First-principles data

r2SCAN predicts that LaFe9Si4 (space group I4/mcm) has a mass density of 6.61 g/cc, a formation energy with respect to competing phases of 25 meV per atom, a crystal binding energy relative to isolated atoms of 4.90 eV atom⁻¹ and a DOS(EF) of 0.68 per eV per atom.
r2SCAN predicts that BaY2PdO5 (space group P4/mbm) has an E_form of -2.96 eV atom⁻¹.
r2SCAN gives CaCu5 (space group P6/mmm) a mass density of 6.72 g/cc, a crystal binding energy relative to isolated atoms of 3.71 eV atom⁻¹ and a DOS(EF) of 0.38 per eV per atom.
r2SCAN gives La2Cd2(CN2)5 (space group C2/m) a magnetic moment per atom of 0.00 μB/atom.
r²SCAN+rVV10 gives Cs2ThCl6 (space group Fm-3m) a magnetic moment per atom of 0.00 μB/atom.
r2SCAN gives LuMg3 (space group Pm-3m) a mass density of 4.25 g/cc, a formation energy with respect to competing phases of 23 meV per atom, a crystal binding energy relative to isolated atoms of 2.38 eV atom⁻¹ and a DOS(EF) of 0.71 per eV per atom.
r2SCAN predicts that KCo2O4 (space group C2/m) has an E_form of -1.43 eV atom⁻¹.
r2SCAN gives zirconium oxide sulfide (space group P2_13) an E_form of -2.80 eV atom⁻¹.
r2SCAN predicts that Ba2YCu2CoO7 (space group Pmmm) has an atomic volume of 13.4 Å³ per atom.
PBE gives potassium hexabromotellurate(IV) (space group P2_1/c) an E_form of -1.04 eV atom⁻¹.
HSE06 predicts that Rb2NbHO3 (space group I4mm) has an E_form of -1.89 eV atom⁻¹.
r²SCAN+D4 gives LuTeF7 (space group P-1) an E_form of -3.14 eV atom⁻¹.